Within HSE12+SOC, TiSi in P4/mmm (on the lattice of TiAl) is found to have a calculated electronic band gap of 0.00 eV. Experiment gives unstrained TiSi (Pnma) a band gap of 0 eV (metallic, no gap).
AlZnAgTe3 in #1 was studied in DFT (PBEsol), where its highest zone-center phonon frequency of the computed cell equals 325.0 cm^-1.
Within PET-OMat-S (machine-learned potential), NiMoHfSi2 in #119 (lattice fixed to that of HfCoNiSi2) is found to have a lowest Γ-point phonon frequency excluding acoustic modes (imaginary reported as negative) of 130.3 cm^-1.
Within TM, MnOsSi4 in P4/mmm is found to have a calculated electronic band gap of 0.00 eV.
Within BLYP, LiCu2VSe4 in P-42m (remark: doubtful) is found to have a hole effective mass (harmonic mean over directions) of 0.820 m0.
Within r2SCAN meta-GGA, AuTa in #129 (under uniaxial strain of -1.2% in the [100] direction) is found to have a lowest Γ-point phonon frequency excluding acoustic modes (imaginary reported as negative) of 46.00 cm^-1.
Ag3CuV6 in #38 was studied in PET-OMat-S (machine-learned potential), where its E_f equals 0.15 eV per atom.
Within SevenNet-0 (machine-learned potential), Cu3SeF2 in #71 (remark: doubtful: it relaxed to a cell whose proportions differ from the given one's by over 8%) is found to have a lowest Γ-point phonon frequency excluding acoustic modes (imaginary reported as negative) of -79.21 cm^-1.
Ag2HgSiSe4 in I-42m was studied in HISS, where its calculated electronic band gap equals 1.35 eV.
Al3Ni2Rh in #123 was studied in HSE06 hybrid DFT, where its calculated electronic band gap equals 0.00 eV.
Within DFT-LDA, Zn2Ge in #225 is found to have an elastic tensor component C44 of 20.09 GPa, a Poisson's ratio (Voigt–Reuss–Hill average) of 0.415, a vL (polycrystal) of 3.862 km s⁻¹, a vt (polycrystal) of 1.474 km s⁻¹ and a Debye temperature derived from elastic moduli of 193.7 K.
Within PET-MAD-S 1.6 (machine-learned potential), ZnBaAsH in #129 is found to have a lowest Γ-point phonon frequency excluding acoustic modes (imaginary reported as negative) of 70.10 cm^-1.
Ga4N3P in #156 was studied in LDA (VWN), where its DOS near EF (about ±0.2 eV) equals 0.055 states/eV per atom.
Within mBEEF, Sn2Ta5Hf in #115 is found to have a mean atomic volume of 18.4 Å³/atom.
Within PET-OMat-S (machine-learned potential), AlPt2Zr2Sb in #122 is found to have a mean atomic volume of 21.0 Å³/atom.
LaPd2Au4 in I4/mmm was studied in r2SCAN meta-GGA, where its intrinsic resistivity at 300 K equals 14.3 μΩ cm.